DFT results

- monoclinic HfO₂, complex formed by an indium atom occupying a hafnium lattice site and a lutetium atom occupying a hafnium lattice site, charge -1, spin 1/2, about C1 symmetry, nucleus: Hf with 7 O at 2.05 to 2.21 Å, 2.1 Å from the atom with the most spin: DD-PBE0 on HSE06 geometries (remark: this charge is never the stable one; the isotropic part lacks core polarization) ¹⁷⁷Hf isotropic hyperfine parameter a_iso -21.3 MHz, axial part (A∥ − A_iso)/2 of the ¹⁷⁷Hf hyperfine tensor -0.78 MHz
- zircon-type HfSiO₄, cobalt atom occupying a hafnium lattice site, charge -1, spin 2, about C2v symmetry, nucleus: Hf with 8 O at 2.10 to 2.28 Å, 3.49 Å from the atom with the most spin, mean of 2 alike: DD-PBE0 on HSE06 geometries (remark: hardly checked against measurements for such a metal; the isotropic part lacks core polarization) ¹⁷⁷Hf isotropic hyperfine parameter a_iso -1.31 MHz, axial part (A∥ − A_iso)/2 of the ¹⁷⁷Hf hyperfine tensor -0.09 MHz
- ordered Hf₀.₅Zr₀.₅O₂ (Pc, monoclinic), complex formed by a lanthanum atom occupying a zirconium lattice site and a tantalum atom occupying a hafnium lattice site, polar orthorhombic phase, Hf and Zr in alternate (001) planes, charge +1, spin 1/2, about C1 symmetry, nucleus: Hf with 7 O at 2.02 to 2.28 Å, 4.02 Å from the atom with the most spin: HSE06 (remark: a lower, rearranged state exists; the isotropic part lacks core polarization) ¹⁷⁷Hf isotropic hyperfine parameter a_iso 14.8 MHz, axial part (A∥ − A_iso)/2 of the ¹⁷⁷Hf hyperfine tensor 5.07 MHz
- wurtzite AlN, complex formed by a hafnium atom occupying an aluminum lattice site and interstitial hydrogen, charge -1, spin 1/2, about C1 symmetry, nucleus: Hf with 1 H at 1.86 Å and 4 N at 2.03 to 2.15 Å, part of the defect and with the most spin: DD-PBE0 on HSE06 geometries (remark: hardly checked against measurements for such a metal; the orbital term is left out, and may be large; the isotropic part lacks core polarization) ¹⁷⁷Hf isotropic hyperfine parameter a_iso 112 MHz, axial part (A∥ − A_iso)/2 of the ¹⁷⁷Hf hyperfine tensor 24.0 MHz